Calculated properties

| Compound | Space group | System | Theory | Remark | Result |
|---|---|---|---|---|---|
| gas-phase CO⁺ formation via e⁻ + MnBr(CO)2 → MnBr(CO) + CO⁺ + 2e⁻ | - | - | ωB97M-V//ωB97X-D3(BJ) | not checked against measurements | thermochemical threshold at 0 K 14.84 eV |
| GaAs (space group F-43m) doped with 3.4×10²⁰ cm⁻³ Cd occupying 1.56% of the Ga sublattice | - | periodic charge-neutral doping, pristine r2SCAN lattice constants, SOC not included | TASK on r2SCAN geometries | not checked against measurements | valence band edge shift due to doping (lowest split component) -0.432 eV; spectral weight w of the lowest-lying state split from the VB edge 8 %; shift of the second-lowest VBM sublevel (doped − undoped) 0.080 eV; spectral weight carried by the second-lowest component of the split valence band maximum 91 % |
| a-InGaZnO4 (low density, 5.53 g/cc) | - | In atom (bonded to 4 O; to 5 O without the defect; 2.59 Å from the defect) at an O vacancy holding two H (charge +2; as one H on metal and a hydroxyl; the missing O was bonded to 3 In and 1 Ga; nearest metals Ga at 1.9 Å, In at 2.3 Å, In at 2.4 Å, In at 2.6 Å and In at 3.5 Å) | r2SCAN meta-GGA | such values missed their lab check, which had only other elements; a learned potential made the glass; includes a lasting rearrangement of the glass | ¹¹⁵In C_Q -243 MHz; electric field gradient asymmetry parameter 0.51 |
| gas-phase reaction Ru(Me-amd)2(CO)2 + H2 → RuH(Me-amd)(CO)2 + HMe-amd | - | Me-amd: N,N'-dimethylacetamidinato | r2SCAN-D4//PBE0-D3(BJ) | not checked against measurements | reaction enthalpy at 298 K 59.2 kJ mol⁻¹ |
| *AlBrCl → *AlCl + *Br on Al3Ti(110) (Al-terminated) | - | - | harmonic transition-state theory on RPBE//rev-vdW-DF2 | - | decadic logarithm of the forward rate coefficient in s⁻¹ at 200 °C 9.8; decadic logarithm of the forward rate coefficient in s⁻¹ at 300 °C 10.3; decadic logarithm of the forward rate coefficient in s⁻¹ at 400 °C 10.7; log10 k_b (s⁻¹ per site, unit coverages) at 300 °C 11.8 |
| an extra Mo atom in amorphous Si4O5N2 | - | charge 0, mean over cells' lowest sites | HSE06 on r2SCAN geometries | not checked against measurements; a learned potential made the glass | solution energy relative to an isolated Mo atom -2.46 eV |
| a-InGaZnO (In:Ga:Zn = 4:1:1) | - | O atom (bonded to 3 In; to 3 In and 1 Zn without the defect; 3.92 Å from the defect) at an O vacancy holding two H (charge 0; as two H on metals; the missing O was bonded to 3 In and 1 Zn; nearest metals In at 2.1 Å, In at 2.1 Å, In at 2.1 Å, In at 3.3 Å and In at 3.8 Å) | LAK on r2SCAN geometries | such values missed their lab check; a learned potential made the glass; includes a lasting rearrangement of the glass | nuclear quadrupole coupling constant C_Q of ¹⁷O 4.35 MHz |
| reaction MoBr* → Mo* + Br* on Si-terminated tetragonal MoSi2(112) precovered with 7.3 Si per nm² | - | in-plane cell area 1.24 nm² | optB88-vdW//rev-vdW-DF2 | this method puts whole depositions too far uphill; the surface itself rearranges; the layer rearranges into a lower form than its reference; the search may have missed a lower arrangement of the layer | reaction energy at infinite separation of the adsorbed species 0.20 eV |
| monoclinic zirconia | P2_1/c | interstitial Mg (Mg_i), in the energetically most favorable arrangement on its migration route | DFT (PBEsol) | a rival form or path lies close; not checked against measurements | charge-state +2 relaxation volume, Fermi level pinned to the valence band edge 6.8 Å³; charge-state +2 relaxation volume, Fermi level pinned to the conduction band edge 8.7 Å³ |
| GaN:Mg (P63mc, [Mg] = 1.2×10²¹ cm⁻³, 2.78% of Ga sites) | - | periodic charge-neutral doping, pristine r2SCAN lattice constants, SOC not included | LAK on r2SCAN geometries | not checked against measurements | depth of the Fermi level below the VBM 0.135 eV; distance of the Fermi level below the bottom of the conduction band 2.871 eV |
| the gas-phase ion-pair formation e⁻ + HfCp(NH2) → Hf(NH2)⁺ + Cp⁻ + e⁻ | - | - | B2GP-PLYP-D3(BJ)//ωB97X-D3(BJ) | not checked against measurements | thermochemical threshold at 0 K 8.85 eV |
| Se at the W site of a free-standing 2H-phase Janus WSSe monolayer | - | - | HSE06 hybrid DFT | - | ground-state charge for electron chemical potential at midgap 0.00 e; q_max (stable charge states) 1 e; q_min (stable charge states) -1 e |
| bare (001) face of TiSi2 in the C54 structure (Strukturbericht notation) | - | reaction Si(nPr)(OMe)3 → Si(nPr)(OMe)2* + OMe* (Si(nPr)(OMe)3 = trimethoxy(propyl)silane), surface cell area 1.57 nm², p = 10 Pa | transition-state theory on rev-vdW-DF2//r2SCAN+rVV10 | this method missed its lab check on sticking probabilities; a lower, reacted state exists; other bonds change too; the slab has a lower form | lg(k_rev/s⁻¹), T = 250 °C 9.8 |
| SiF4 adsorbed on Ge(100)-(2×1), with one H on each dimer atom | - | coverage 0.78 per nm², intact | RPBE-D3//r2SCAN+rVV10 | not checked against measurements | adsorption energy E_ads (negative = exothermic) -0.20 eV |
| rutile titanium dioxide | P4_2/mnm | Cu-on-Ti substitution (CuTi) | r2SCAN with HSE06 band edges | such peaks were too low in GaN; this method missed its lab check on levels | E_em (radiative e⁻ capture, initial charge -1) 1.35 eV |
| beta-silicon carbide | - | Ti-on-Si substitution (TiSi), charge state q = 0 | PBEsol (partly with r2SCAN force constants) + T-matrix and Boltzmann transport | the same calculation in r2SCAN missed its lab check; may not be converged in the phonon mesh; from a small supercell, whose images affect the defect strongly | critical defect density n_c for a 10% loss of lattice thermal conductivity (LTC) at 300 K 6.6e+18 cm^-3; critical defect density n_c for a 50% loss of lattice thermal conductivity (LTC) at 300 K 1.3e+20 cm^-3 |